Crystal	Symmetry	System	Method	Remark	Result	lab value
TiFeIrIn	F-43m	-	PBEsol+DMFT	-	theoretical band gap 0.00 eV	-
LiInO2	I41/amd	-	SevenNet-l3i5 (machine-learned potential)	-	energy of formation -1.72 eV per atom	-
ordered Mg0.75Zn0.25O	Pm-3m, cubic	-4.5% uniaxial strain along [111]	PBEsol	-	volume 9.2 Å³ per atom	-
ordered Sn0.125Ge0.25Si0.625	R3m, rhombohedral	-	PBEsol	-	volume 22.3 Å³ per atom	-
TaCu2Zn3	P4/mmm	-	PBEsol	-	resistivity times mean free path, ρλ (in the basal plane) 8.758 10⁻¹⁶ Ω m²; resistivity times mean free path, ρλ (along c) 14.16 10⁻¹⁶ Ω m²; Poisson's ratio (Hill average) 0.333; longitudinal speed of sound in a polycrystal 4.651 km/s; transverse speed of sound in a polycrystal 2.329 km/s; elastic Debye temperature 327.9 K	-
Mg2ScPd2	C2/m, monoclinic	-	PBEsol	-	volume 17.3 Å³ per atom	-
InSbS4	P2/m, monoclinic	-	LDA	-	volume 21.5 Å³ per atom	-
SnGe2S6	C2/c	-	PBEsol	-	shear modulus (Hill average) 12.16 GPa; Young's modulus (Hill average) 30.22 GPa; Poisson's ratio (Hill average) 0.243; longitudinal speed of sound in a polycrystal 3.215 km/s; transverse speed of sound in a polycrystal 1.873 km/s	-
ordered HgSe0.6Te0.4	Imm2, orthorhombic	-	r2SCAN	-	volume 31.8 Å³ per atom	-
ReO3 (rhenium trioxide)	P4/mmm, tetragonal	-	r2SCAN	-	theoretical band gap 0.00 eV	ReO3 (phase not stated): band gap = 0 eV (metallic, no gap)
CdZnGeSe4	I-4, tetragonal	+2.4% uniaxial strain along [100]	PBEsol	-	lowest optical phonon at the zone centre (negative if imaginary) 61.71 cm⁻¹	-
FrPtF6	R-3m, rhombohedral	-1% biaxial strain in the (0001) plane	HSE06	doubtful: the cell isn't fully relaxed	density of states within about 0.2 eV of the Fermi level 0.642 states/eV per atom; energy relative to the unstrained cell 0.252 meV/atom; mean in-plane stress, positive in tension -0.010 GPa	-
ordered YIn1.5Ga1.5N4	P3m1, trigonal	-	PBEsol	without LO-TO splitting	top optical phonon 701 cm⁻¹	-
PtZn3	P63/mmc, hexagonal	-	HSE12s	-	volume 14.4 Å³ per atom	-
NaSc2BiO6	R3, rhombohedral	at 8 GPa	revPBE0+SOC	without LO-TO splitting	top optical phonon 695 cm⁻¹	-
β-tin	I41/amd, tetragonal	-	r2SCAN	-	lowest optical phonon at the zone centre (negative if imaginary) 48.01 cm⁻¹; resistivity from phonons at 300 K (in the basal plane) 9.380 μΩ cm; resistivity from phonons at 300 K (along c) 15.99 μΩ cm; electron-phonon coupling constant λ 0.787; electrons' mean free path at 300 K 8.646 nm	resistivity = 9.9 μΩ cm (tetragonal, single crystal, in the basal plane, 293 K), resistivity = 13.3 μΩ cm (tetragonal, along c, 298 K), electron–phonon coupling constant = 0.7
MgHg3S2Te2	R3m	-	rev-vdW-DF2	doubtful: it includes the strain energy of another functional's geometry	energy of formation -0.40 eV per atom	-
AuInTe4	C2/m	+1.5% biaxial strain in the (001) plane	PET-OMat-S (machine-learned potential)	-	energy relative to the unstrained cell 2.141 meV/atom; mean in-plane stress, positive in tension 0.750 GPa	-
Li3ScAs2	P-3m1, trigonal	-	r2SCAN	-	energy of formation -1.08 eV per atom	-
ordered ScAsS0.5Te2.5	R3m, rhombohedral	-	BEEF-vdW	-	hole mass (harmonic mean over directions) 0.318 m_e	-
ordered Cd0.25Zn0.75O	P-4m2, tetragonal	-0.5% uniaxial strain along [001]	MACE-MPA-0 (machine-learned potential)	-	energy relative to the unstrained cell 0.053 meV/atom; uniaxial stress, positive in tension -0.250 GPa	-
LaYAgAl	P4mm, tetragonal	on the lattice of LaYAgZn	HSE06	-	theoretical band gap 0.00 eV	-
Co3Si	Fm-3m	-	HSE06	-	density of states within about 0.2 eV of the Fermi level 0.374 states/eV per atom; spin polarisation near the Fermi level -34.02 %; largest spin moment on one atom 1.991 μB	-
Ru3Sn2Si	Cmmm	-	PBEsol	-	theoretical band gap 0.00 eV	-
AlScIrPt	F-43m, cubic	-	HSE06	-	density of states within about 0.2 eV of the Fermi level 0.481 states/eV per atom; mean Fermi velocity 6.160 10⁵ m/s	-
BeCd2Se3	P3m1, trigonal	-	evGW0@r²SCAN	-	theoretical band gap 2.02 eV	-
W3SSe5	P3m1, trigonal	-	rVV10	-	theoretical band gap 0.00 eV	-
CuNb2O6 (copper niobate)	P-1, triclinic	-	r2SCAN	not the ground state; doubtful	mean electron mass 2.30 electron masses	-
orthorhombic tungsten trioxide	Pbcn, orthorhombic	+0.5% uniaxial strain along [100]	r2SCAN	without LO-TO splitting	top optical phonon 1079 cm⁻¹	-
Sc4Pt4BiSb3	P-43m, cubic	-	PET-OMAD-S (machine-learned potential)	-	transverse speed of sound in a polycrystal 2.301 km/s; elastic Debye temperature 276.1 K	-
MgYPdAg	F-43m	-	sX-LDA	-	density of states within about 0.2 eV of the Fermi level 0.592 states/eV per atom; mean Fermi velocity 6.564 10⁵ m/s	-
VSe	P63/mmc	+2% uniaxial strain along [0001]	PBEsol+DMFT	not the ground state	largest lasting moment of a d shell in the paramagnet 2.960 μB; largest instantaneous moment of a d shell 3.107 μB	-